{"compound": "non-crystalline In-Ga oxide of metal composition In:Ga = 1:2", "system": "Ga atom (bonded to 4 O; 3.91 Å from the defect) at an O vacancy (charge +2; the missing O was bonded to 1 In and 2 Ga; nearest metals In at 2.1 Å, Ga at 2.2 Å, Ga at 2.4 Å, Ga at 3.0 Å and Ga at 3.7 Å)", "method": "LAK on r2SCAN geometries", "remark": "such values missed their lab check; a learned potential made the glass; includes a lasting rearrangement of the glass", "⁷¹Ga quadrupolar coupling constant C_Q [MHz]": 19.0}
{"compound": "non-crystalline Ga-Zn oxide of metal composition Ga:Zn = 5:1", "system": "Ga atom (bonded to 5 O; to 4 O without the defect; 3.77 Å from the defect) at an O vacancy (charge 0; the missing O was bonded to 2 Ga and 1 Zn; nearest metals Ga at 1.3 Å, Zn at 1.8 Å, Ga at 2.4 Å, Ga at 2.9 Å and Zn at 3.5 Å)", "method": "DFT-r2SCAN", "remark": "such values missed their lab check; a learned potential made the glass", "⁷¹Ga quadrupolar coupling constant C_Q [MHz]": 14.2, "quadrupolar asymmetry parameter η_Q": 0.84}
{"compound": "non-crystalline In-Ga oxide of metal composition In:Ga = 2:1", "system": "Ga atom (bonded to 5 O at 1.84 to 2.11 Å), pristine, quenched model 5", "method": "DFT-r2SCAN", "remark": "such values missed their lab check; a learned potential made the glass", "⁷¹Ga quadrupolar coupling constant C_Q [MHz]": 17.8, "quadrupolar asymmetry parameter η_Q": 0.53}
{"compound": "In-Ga-Zn oxide (amorphous, 2:3:1 metal atomic ratio)", "system": "Ga atom (bonded to 4 O at 1.81 to 1.87 Å) (the higher in coupling of 2 such), pristine, quenched model 4", "method": "HSE06 on r2SCAN geometries", "remark": "such values missed their lab check; a learned potential made the glass", "⁷¹Ga quadrupolar coupling constant C_Q [MHz]": 20.3}
{"compound": "non-crystalline In-Ga oxide of metal composition In:Ga = 3:1", "system": "Ga atom (bonded to 5 O; 3.91 Å from the defect) at an O vacancy holding one H (charge +1; as H on metal; the missing O was bonded to 4 In; nearest metals In at 1.9 Å, In at 2.3 Å, In at 2.6 Å, In at 2.8 Å and In at 3.3 Å)", "method": "DFT-r2SCAN", "remark": "such values missed their lab check; a learned potential made the glass", "⁷¹Ga quadrupolar coupling constant C_Q [MHz]": 22.5, "quadrupolar asymmetry parameter η_Q": 0.36}
{"compound": "In-Ga-Zn oxide (amorphous, 1:4:1 metal atomic ratio)", "system": "Ga atom (bonded to 5 O; 3.32 Å from the defect) at interstitial H (charge -1; as a hydroxyl; nearest metals Ga at 2.4 Å, Zn at 2.5 Å, Ga at 2.8 Å, In at 2.8 Å and Zn at 3.0 Å)", "method": "LAK on r2SCAN geometries", "remark": "such values missed their lab check; a learned potential made the glass; metals trap two of the electrons, and in HSE06 such forms are almost never as stable as charge +1", "⁷¹Ga quadrupolar coupling constant C_Q [MHz]": -12.3}
{"compound": "amorphous Ga2O3", "system": "Ga atom (bonded to 4 O; to 5 O without the defect; 2.27 Å from the defect) at an O vacancy holding two H (charge +2; as one H on metal and a hydroxyl; the missing O was bonded to 3 Ga; nearest metals Ga at 1.9 Å, Ga at 2.3 Å, Ga at 2.5 Å, Ga at 2.7 Å and Ga at 2.9 Å)", "method": "LAK on r2SCAN geometries", "remark": "such values missed their lab check; a learned potential made the glass", "⁷¹Ga quadrupolar coupling constant C_Q [MHz]": 24.1}
{"compound": "amorphous Ga-Zn oxide (Ga:Zn = 1:5)", "system": "Ga atom (bonded to 5 O; 2.75 Å from the defect) at an O vacancy holding two H (charge +2; as one H on metal and a hydroxyl; the missing O was bonded to 4 Zn; nearest metals Zn at 1.9 Å, Zn at 2.0 Å, Zn at 2.4 Å, Zn at 2.7 Å and Zn at 3.5 Å)", "method": "HSE06 on r2SCAN geometries", "remark": "such values missed their lab check; a learned potential made the glass", "⁷¹Ga quadrupolar coupling constant C_Q [MHz]": 15.3}
{"compound": "amorphous InGaZnO4 with a low mass density of 4.75 g cm⁻³", "system": "Ga atom (bonded to 4 O; to 5 O without the defect; 3.23 Å from the defect) at two interstitial H from a split H2 (charge 0; as one H on metal and a hydroxyl; the metals nearest to either H are Zn at 1.6 Å, Ga at 2.5 Å, Zn at 2.5 Å, Ga at 3.2 Å and In at 3.7 Å)", "method": "LAK on r2SCAN geometries", "remark": "such values missed their lab check; a learned potential made the glass", "⁷¹Ga quadrupolar coupling constant C_Q [MHz]": -27.5}
{"compound": "In-Ga-Zn oxide (amorphous, 3:2:1 metal atomic ratio)", "system": "Ga atom (bonded to 4 O; 3.33 Å from the defect) at interstitial H (charge +1; as a hydroxyl; nearest metals In at 2.5 Å, In at 2.5 Å, In at 2.6 Å, In at 3.1 Å and Ga at 3.3 Å)", "method": "HSE06 on r2SCAN geometries", "remark": "such values missed their lab check; a learned potential made the glass", "⁷¹Ga quadrupolar coupling constant C_Q [MHz]": 23.7}
{"compound": "non-crystalline Ga-Zn oxide of metal composition Ga:Zn = 1:1", "system": "Ga atom (bonded to 4 O; 2.82 Å from the defect) at an O vacancy holding one H (charge +1; as H on metal; the missing O was bonded to 3 Ga; nearest metals Ga at 1.9 Å, Ga at 2.4 Å, Ga at 2.8 Å, Zn at 2.9 Å and Zn at 3.4 Å)", "method": "HSE06 on r2SCAN geometries", "remark": "such values missed their lab check; a learned potential made the glass", "⁷¹Ga quadrupolar coupling constant C_Q [MHz]": -20.8}
{"compound": "amorphous In-Ga-Zn oxide (In:Ga:Zn = 1:2:1)", "system": "Ga atom (bonded to 4 O at 1.80 to 1.92 Å) (the higher in coupling of 2 such), defect-free, quenched sample 5", "method": "HSE06 on r2SCAN geometries", "remark": "such values missed their lab check; a learned potential made the glass", "⁷¹Ga quadrupolar coupling constant C_Q [MHz]": 23.1}
{"compound": "non-crystalline Ga-Zn oxide of metal composition Ga:Zn = 2:1", "system": "Ga atom (bonded to 4 O at 1.82 to 1.89 Å), pristine, quenched model 8", "method": "HSE06 on r2SCAN geometries", "remark": "such values missed their lab check; a learned potential made the glass", "⁷¹Ga quadrupolar coupling constant C_Q [MHz]": 18.4}
{"compound": "In-Ga-Zn oxide (amorphous, 1:1:2 metal atomic ratio)", "system": "Ga atom (bonded to 4 O; 3.91 Å from the defect) at an O vacancy with one H 2.1 Å away (charge -1; as H on metal; the missing O was bonded to 1 Ga and 3 Zn; the metals nearest to the vacant site are Ga at 1.5 Å, Zn at 1.7 Å, Zn at 1.8 Å, Zn at 2.0 Å and Zn at 3.3 Å)", "method": "LAK on r2SCAN geometries", "remark": "such values missed their lab check; a learned potential made the glass; it may ionize in a larger cell; metals trap two of the electrons, and in HSE06 such forms are almost never as stable as charge +1", "⁷¹Ga quadrupolar coupling constant C_Q [MHz]": 14.7}
{"compound": "In-Ga-Zn oxide (amorphous, 2:1:2 metal atomic ratio)", "system": "Ga atom (bonded to 4 O; 2.91 Å from the defect) at interstitial H (charge +1; as a hydroxyl; nearest metals Ga at 2.4 Å, Zn at 2.4 Å, Ga at 2.9 Å, Zn at 3.0 Å and In at 3.3 Å)", "method": "HSE06 on r2SCAN geometries", "remark": "such values missed their lab check; a learned potential made the glass", "⁷¹Ga quadrupolar coupling constant C_Q [MHz]": 14.8}
{"compound": "non-crystalline In-Ga oxide of metal composition In:Ga = 1:5", "system": "Ga atom (bonded to 5 O; 2.58 Å from the defect) at interstitial H (charge -1; as a hydroxyl; nearest metals Ga at 2.6 Å, Ga at 2.6 Å, Ga at 2.7 Å, Ga at 2.8 Å and Ga at 3.0 Å)", "method": "HSE06 on r2SCAN geometries", "remark": "such values missed their lab check; a learned potential made the glass; metals trap two of the electrons, and in HSE06 such forms are almost never as stable as charge +1; includes a lasting rearrangement of the glass", "⁷¹Ga quadrupolar coupling constant C_Q [MHz]": 16.3}
{"compound": "In-Ga-Zn oxide (amorphous, 1:3:2 metal atomic ratio)", "system": "Ga atom (neighbours O at 1.80, 1.85, 1.85 and 1.91 Å; nearest metal Zn at 2.85 Å; 2.08 Å from the defect) at an O vacancy (charge +2; the missing O was bonded to 3 Ga and 1 Zn; nearest metals Ga at 2.1 Å, Ga at 2.3 Å, Ga at 2.3 Å, Zn at 2.4 Å and Ga at 3.0 Å)", "method": "LAK on r2SCAN geometries", "remark": "such values missed their lab check; a learned potential made the glass; the sign means little, as η is near 1", "⁷¹Ga quadrupolar coupling constant C_Q [MHz]": -21.8, "quadrupolar asymmetry parameter η_Q": 0.96}
{"compound": "In-Ga-Zn oxide (amorphous, 1:1:4 metal atomic ratio)", "system": "Ga atom (bonded to 4 O at 1.81 to 1.89 Å) (the higher in coupling of 2 such), pristine, quenched model 5", "method": "HSE06 on r2SCAN geometries", "remark": "such values missed their lab check; a learned potential made the glass", "⁷¹Ga quadrupolar coupling constant C_Q [MHz]": 12.3}
{"compound": "non-crystalline Ga-Zn oxide of metal composition Ga:Zn = 1:2", "system": "Ga atom (bonded to 4 O; 3.17 Å from the defect) at interstitial H (charge -1; as a hydroxyl; nearest metals Zn at 2.4 Å, Zn at 2.5 Å, Ga at 2.6 Å, Zn at 2.7 Å and Ga at 3.2 Å)", "method": "DFT-r2SCAN", "remark": "such values missed their lab check; a learned potential made the glass; the structure isn't a minimum in HSE06; metals trap two of the electrons, and in HSE06 such forms are almost never as stable as charge +1; includes a lasting rearrangement of the glass", "⁷¹Ga quadrupolar coupling constant C_Q [MHz]": 9.2, "quadrupolar asymmetry parameter η_Q": 0.60}
{"compound": "In-Ga-Zn oxide (amorphous, 3:1:1 metal atomic ratio)", "system": "Ga atom (bonded to 4 O at 1.82 to 1.89 Å), pristine, quenched model 7", "method": "DFT-r2SCAN", "remark": "such values missed their lab check; a learned potential made the glass; the sign means little, as η is near 1", "⁷¹Ga quadrupolar coupling constant C_Q [MHz]": -13.9, "quadrupolar asymmetry parameter η_Q": 0.93}
{"compound": "In-Ga-Zn oxide (amorphous, 2:1:1 metal atomic ratio)", "system": "Ga atom (neighbours O at 1.88, 1.89, 1.99 and 2.23 Å; H at 1.64 Å; nearest metal Zn at 2.93 Å; 1.64 Å from the defect) at an O vacancy with one H 3.7 Å away (charge -1; as H on metal; the missing O was bonded to 1 In, 1 Ga and 1 Zn; the metals nearest to the vacant site are In at 2.2 Å, In at 2.6 Å, Ga at 3.3 Å, Zn at 3.6 Å and Ga at 3.8 Å)", "method": "LAK on r2SCAN geometries", "remark": "such values missed their lab check; a learned potential made the glass; it may ionize in a larger cell; metals trap two of the electrons, and in HSE06 such forms are almost never as stable as charge +1; includes a lasting rearrangement of the glass", "⁷¹Ga quadrupolar coupling constant C_Q [MHz]": -25.7, "quadrupolar asymmetry parameter η_Q": 0.65}